formula & system & theory & remark & fraction of the bulk polar displacement present at the slab centre, along the bulk polar direction [%] & magnitude of the in-plane cation off-centering relative to the anions at the slab center [angstrom] & cation off-centring towards the positive face, measured relative to the anions at the film centre [angstrom] \\
\hline
freestanding (001)-oriented Hf$_{0.5}$Zr$_{0.5}$O$_2$ thin film 6 cation layers thick, cut from the ferroelectric orthorhombic Pca2_1 phase & polar axis c, Hf and Zr in alternate planes, at +3% biaxial strain, with 1 × (OH⁻ added on the positive face and H⁺ added on the negative face) per 28 Å² cell & r2SCAN+rVV10 & not checked against measurements & 125 & 0.015 & 0.311 \\
freestanding (111)-oriented HfO$_2$ thin film 5 cation layers thick, cut from the ferroelectric orthorhombic Pca2_1 phase & polar axis c, with 2 × (OH⁻ added on the positive face and H⁺ added on the negative face) per 45 Å² cell & r2SCAN+rVV10 & not checked against measurements & 197 & 0.463 & 0.326 \\
freestanding (011)-oriented ZrO$_2$ thin film 8 cation layers thick, cut from the ferroelectric orthorhombic Pca2_1 phase & polar axis c, at -1.5% biaxial strain, with 1 × (OH⁻ added on the positive face and H⁺ added on the negative face) per 37 Å² cell & r2SCAN+rVV10 & not checked against measurements & 105 & 0.219 & 0.228 \\